AlSiCN (Pmc2_1, orthorhombic)
functional: derived from a search for surface states (r2SCAN)
remark: may differ on a face or cut of like energy
semi-local surface gap normalised to the bulk value, Eg,surf/Eg,bulk: 57 %

CaB2O4 (Pbcn), (001) surface
functional: r2SCAN+rVV10
IP: 6.47 eV

(100)-oriented Os2Mn surface (Cmcm, orthorhombic)
functional: r2SCAN meta-GGA
γ_surf: 2.96 J/m2

ZnTa2O6 (zinc tantalate) (C2, monoclinic)
functional: DFT (PBEsol)
shear elastic modulus: 54 GPa
elastic modulus (E): 139 GPa